With r2SCAN + Landauer transport, we obtain for manganese at the Σ3 (111) coherent twin boundary with a [1-10] tilt axis in fcc rhodium (substituting for Rh, 5.33 solute atoms per nm²) (remark: this method missed its lab check on pure metals' clean boundaries; what a magnetic solute adds depends strongly on the functional; may not be converged) a solute contribution to the specific grain boundary resistance of 0.256 fΩ m², an area-normalized resistance of 0.330 fΩ m², an average electron reflection coefficient of 42.3 % and an area-normalized Landauer conductance of 1.281 ×10¹⁵ S/m².

With DFT (PBEsol), we obtain for Mo_ad on bcc-Mo(211) (ideal cut) (remark: the same calculation in r2SCAN missed its lab check) a diffusion barrier E_m along [-111] of 0.63 eV, a diffusion activation energy (formation + migration) along [-111] of 1.66 eV, a migration barrier across [-111] of 1.20 eV and a sum of the formation and migration energies for diffusion across [-111] of 2.23 eV.

With r2SCAN on HSE06 geometries, we obtain for interstitial Zr in diamond cubic Si (space group Fd-3m) (charge +2, spin 1, about C3v symmetry, nucleus: Si with 4 Si at 2.35 to 2.53 Å and 1 Zr at 2.79 Å, 2.79 Å from the atom with the most spin, mean of 3 alike) a spin density integrated over the atom's Voronoi cell of 0.079 electrons.

Calculations on the gas-phase reaction Mo(NtBu)2(StBu)2 + H2 → Mo(NtBu)2H(StBu) + tBuSH with transition-state theory on ωB97M(2)//PBE0-D3(BJ) (remark: not checked against measurements) yield a log10(k′/s⁻¹), with k′ the pseudo-first-order rate constant at 100 Pa co-reactant and 200 °C of -10.8, a log10(k′/s⁻¹), with k′ the pseudo-first-order rate constant at 100 Pa co-reactant and 300 °C of -8.2 and a log10(k′/s⁻¹), with k′ the pseudo-first-order rate constant at 100 Pa co-reactant and 400 °C of -6.4.

Calculations on the reaction OH* + pyrrole → NC4H4* + H2O on amorphous Al2O3 with 7.2 OH per nm² (1.11 nm² cell, gas at 10 Pa) with transition-state theory on ωB97M-V//r2SCAN+rVV10 (remark: r2SCAN+rVV10 missed its lab check on sticking probabilities; one patch of a glass that a learned potential made; other bonds change too; the slab has a lower form) yield a base-10 logarithm of the reverse rate coefficient in s⁻¹ at 250 °C of 11.6 and a log10 of the reactive sticking coefficient at 250 °C of -10.1.

Calculations on the B_Ga defect in rhombohedral ZnInGaO4 (space group R3m, #160) (ordered model, charge +2, B relaxed off the site, no free-carrier scattering, 1e20 defects/cm³) with HSE06 (partly with r2SCAN force constants) + T-matrix and Boltzmann transport (remark: the same calculation in r2SCAN missed its lab check on dopants that give free carriers; the defect's scattering is probably a little low; the real, disordered material conducts heat much less well) yield an average phonon-defect scattering rate at 0.5 THz of 0.11 ns⁻¹, an average phonon-defect scattering rate at 1 THz of 1.8 ns⁻¹, an average phonon-defect scattering rate at 1.5 THz of 11 ns⁻¹, an average phonon-defect scattering rate at 2 THz of 47 ns⁻¹, an average phonon-defect scattering rate at 3 THz of 93 ns⁻¹ and an average phonon-defect scattering rate at 4 THz of 100 ns⁻¹.

Calculations on NO adsorbed on Al/Ir-terminated IrAl(110) (1.02 nm² cell) with r2SCAN+rVV10//rev-vdW-DF2 (remark: not checked against measurements; lies above a mixture of thinner and denser layers in rev-vdW-DF2; may be too high, as it was run without spin) yield an average binding energy per adsorbate at 8.8 per nm², with negative meaning bound of -1.62 eV.

With r2SCAN + T-matrix and Boltzmann transport, we obtain for Co on B's site in BN (space group F-43m) (charge -1, 3 unpaired electrons, no free-carrier scattering, 1e20 defects/cm³) (remark: this method missed its lab check on dopants that give free carriers; the defect's scattering is probably a little low; leaves out scattering by the defect's spin or reorientation) a mean phonon-defect scattering rate τ⁻¹ at 3 THz from the force-constant perturbation V_K alone of 0.088 ns⁻¹, a mean phonon-defect scattering rate τ⁻¹ at 4 THz from the force-constant perturbation V_K alone of 0.29 ns⁻¹, a mean phonon-defect scattering rate τ⁻¹ at 6 THz from the force-constant perturbation V_K alone of 1.7 ns⁻¹, a mean phonon-defect scattering rate τ⁻¹ at 8 THz from the force-constant perturbation V_K alone of 7.4 ns⁻¹, a mean phonon-defect scattering rate τ⁻¹ at 12 THz from the force-constant perturbation V_K alone of 120 ns⁻¹ and a mean phonon-defect scattering rate τ⁻¹ at 16 THz from the force-constant perturbation V_K alone of 130 ns⁻¹.

With r2SCAN+rVV10, we obtain for the pristine monoclinic HfO2(-111) slab after adding 3.1 HBr per nm² as adsorbate (1.31 nm² cell) (remark: a rebuilt layer, which a real surface needn't reach; from a provisional projection) an ICOHP(H-O), mean for added H bonded to 1 O of -9.00 eV and a ⟨ICOBI⟩(H–O), added H, CN_O = 1 of 0.75.

With ωB97X-D3(BJ), we obtain for gaseous AlMeCl2 (name: dichloro(methyl)aluminium) a distance between the aluminum and carbon atoms of 1.928 Å, a centre-to-ligand Al–Cl distance of 2.088 Å, a narrowest C–Al–Cl angle of 121 degrees, a θ_max(C–Al–Cl) of 122 degrees and a Cl–Al–Cl interatomic angle of 116 degrees.

With optB88-vdW//rev-vdW-DF2, we obtain for the reaction CH2NH2* → CHNH2* + H* on Si-terminated C49-TiSi2(021) (axes a < c < b) (remark: not checked against measurements) a ΔE_rxn (species adsorbed separately) of 0.51 eV.

Calculations on an O atom (bonded to 2 In and 1 Ga; 3.05 Å from the defect) at an O vacancy holding one H (charge +1; as H on metal; the missing O was bonded to 2 In and 1 Zn; nearest metals In at 1.9 Å, In at 2.2 Å, Zn at 3.0 Å, Ga at 3.2 Å and In at 3.7 Å) in amorphous phase of In-Ga-Zn-O with 3:1:1 cation stoichiometry with LAK on r2SCAN geometries (remark: such values missed their lab check; a learned potential made the glass; includes a lasting rearrangement of the glass) yield a ¹⁷O quadrupole coupling constant (C_Q) of 3.67 MHz.